Computed values

low-density non-crystalline InGaZnO₄ (mass density 4.75 g/cm³), Zn atom (bonded to 4 O at 1.90 to 2.13 Å), defect-free, quenched sample 5
functional: LAK on r2SCAN geometries
remark: such values missed their lab check; a learned potential made the glass
quadrupole coupling C_Q of ⁶⁷Zn: 23.0 MHz

amorphous oxide with a metal composition of In:Ga:Zn = 1:1:2, Zn atom (bonded to 4 O; 2.59 Å from the defect) at an O vacancy holding two H (charge +2; as one H on metal and a hydroxyl; the missing O was bonded to 2 In and 2 Zn; nearest metals In at 2.0 Å, Zn at 2.5 Å, In at 2.8 Å, Zn at 3.1 Å and Zn at 3.5 Å)
functional: HSE06 on r2SCAN geometries
remark: such values missed their lab check; a learned potential made the glass
quadrupole coupling C_Q of ⁶⁷Zn: -19.7 MHz

amorphous oxide with a metal composition of In:Ga:Zn = 3:1:2, Zn atom (bonded to 3 O; to 4 O without the defect; 1.83 Å from the defect) at an O vacancy (charge 0; the missing O was bonded to 1 In, 1 Ga and 2 Zn; nearest metals Ga at 1.7 Å, Zn at 1.8 Å, Zn at 1.9 Å, In at 2.6 Å and Ga at 3.3 Å)
functional: r²SCAN
remark: such values missed their lab check; a learned potential made the glass
quadrupole coupling C_Q of ⁶⁷Zn: -18.0 MHz
field-gradient asymmetry η: 0.32

amorphous oxide with a metal composition of In:Ga:Zn = 1:1:4, Zn atom (with a share of the trapped electrons; neighbours O at 1.93 and 2.03 Å; nearest metal Zn at 2.42 Å; 1.53 Å from the defect) at an O vacancy (charge 0; the missing O was bonded to 1 In and 3 Zn; nearest metals Zn at 1.5 Å, Zn at 1.7 Å, Zn at 1.8 Å, In at 2.3 Å and Zn at 3.3 Å)
functional: r²SCAN
remark: such values missed their lab check; a learned potential made the glass
quadrupole coupling C_Q of ⁶⁷Zn: 39.0 MHz
field-gradient asymmetry η: 0.54

amorphous oxide with a metal composition of In:Ga:Zn = 2:1:2, Zn atom (bonded to 4 O; 3.50 Å from the defect) at an O vacancy (charge 0; the missing O was bonded to 1 In and 2 Ga; nearest metals Ga at 1.2 Å, In at 1.9 Å, Ga at 2.1 Å, Ga at 3.3 Å and Zn at 3.4 Å)
functional: r²SCAN
remark: such values missed their lab check; a learned potential made the glass; it may ionize in a larger cell
quadrupole coupling C_Q of ⁶⁷Zn: 15.6 MHz
field-gradient asymmetry η: 0.37